DFT (PBEsol) gives the band of the antisymmetric Si-O stretch of O bonded to two Si (the higher in wavenumber of 2 such; one mode per cell) at the reacting site after the step O-H* + O-Si(nPr)Cl2* → (O)2Si(nPr)Cl* + HCl (earlier: Si(nPr)Cl3 binds at O-H and loses Cl as HCl) on amorphous SiO2 surface model (OH coverage = 4.1 nm⁻²) (slab model with a cell area of 1.5 nm²) (remark: not checked against measurements; one small patch, and a learned potential made the glass; the product may have lower forms; rough, from few k-points) an IR intensity per cell summed over both in-plane directions of 48 km/mol.